Computed values

Al on the Ti site in rutile (O2Ti) (charge 0, spin 1/2, about C1 symmetry, nucleus: Ti with 6 O at 1.82 to 2.16 Å, 2.16 Å from the atom with the most spin) was studied in HSE06, where its l = 1 component of the spin population in the atom's PAW sphere equals -0.003 electrons and its d-orbital spin population in the atom's PAW sphere equals -0.013 electrons.

Within LC-ωPBE-D3(BJ)/SMD//B3LYP-D4, the aqueous cleavage of the Si-O bond of SiH2(SiH3)-OH (a cluster model of silicon) by HF with H3O⁺ (3 further explicit waters, etchant at 1 mol/L, its parts already together, an alternative to the lowest path found, direct path with no adduct) (remark: this method missed its lab check) is found to have a ΔG‡(25 °C, largest rise from reactants or any earlier minimum) of 52.0 kJ/mol.

Within r2SCAN on r2SCAN+rVV10 geometries, a C atom (in CH3AlCl; bonded to 3 H and Al) of reacted AlMe2Cl (split into CH3AlCl (on O) and CH3 (on Si)) on dried amorphous SiO2 substrate with exposed, strained silicon sites and 1.4 × 10¹⁴ free OH groups per cm² (at a coverage of 0.69/nm²) (remark: one small patch, and a learned potential made the glass; the surface is metastable, as it has a lower form; other products may be lower) is found to have a ground-state Bader charge of C of -0.71 e, a Bader charge of C with the core hole (hole charge included) of -1.40 e and a change in adsorbate Bader electron population from the ground state to the core-hole state (overestimates electron transfer) of 0.10.

Within transition-state theory on optB88-vdW//r2SCAN+rVV10, Hf(NO3)4 adsorbed on a full inhibitor layer of butanethiol (bound by BuSH → C4H9S* + ½ H2; 6.1 per nm²) on Cu (111), bare (supercell area 1.48 nm², p_gas = 10 Pa) (remark: not checked against measurements; with estimated vibrations) is found to have a log10 of the equilibrium site occupancy (fraction of sites) by the intact molecule at 250 °C, neglecting reactions of -6.1.

Within HSE06, a P monovacancy in GaP (charge -2, spin 1/2, about C2 symmetry, nucleus: P with 4 Ga at 2.36 to 2.58 Å, 4.01 Å from the atom with the most spin, mean of 2 alike) (remark: this charge is never the stable one) is found to have a site spin magnetisation (Voronoi-cell integration) of 0.017 electrons, a s-orbital spin population in the atom's PAW sphere of 0.004 electrons, a l = 1 component of the spin population in the atom's PAW sphere of 0.005 electrons and a d-orbital spin population in the atom's PAW sphere of 0.001 electrons.

heavily doped InP (F-43m) with 3.7% substitution of P by Si ([Si] = 7.3×10²⁰ cm⁻³) (regular array of uncharged dopant atoms, r2SCAN+rVV10-optimized cell of the undoped host, spin-orbit effects omitted) was studied in TASK on r2SCAN geometries (remark: not checked against measurements), where its distance of the Fermi level below the top of the valence band when as many holes are added to the undoped host's rigid bands equals 0.205 eV and its density of states at the Fermi energy for a rigid-band model of the pristine host with equal hole density equals 5.5e+21 per eV per cm³.

An O atom (bonded to 2 In, 1 Ga and 1 Zn; 3.35 Å from the defect) at an O vacancy holding two H (charge +2; as one H on metal and a hydroxyl; the missing O was bonded to 2 Ga and 2 Zn; nearest metals Ga at 1.8 Å, Ga at 1.9 Å, Zn at 2.6 Å, Zn at 3.4 Å and Zn at 3.6 Å) in low-density a-InGaZnO4 (ρ = 5.24 g/cm³) was studied in r2SCAN (remark: not checked against measurements; a learned potential made the glass; includes a lasting rearrangement of the glass; without the cell's charged background, about 0.2 eV higher per unit of positive charge; with the core hole its sign may differ), where its O 1s binding energy shift without final-state effects, relative to the O average in the defect-free film equals 0.07 eV and its initial-state ΔBE(O 1s) vs. the same atom without the defect equals 0.06 eV.

Within PBEsol, antipolar orthorhombic (Pbca) ZrO2 with La on 3.12% of the cation sites and Ta on 3.12% of the cation sites (stress-free, one quasi-random Zr30LaTaO64 cell) (remark: not checked against measurements) is found to have a minimum pseudocubic lattice parameter of 5.039 angstrom, an intermediate pseudocubic lattice parameter of 5.086 angstrom and a longest pseudocubic lattice parameter of 5.257 angstrom.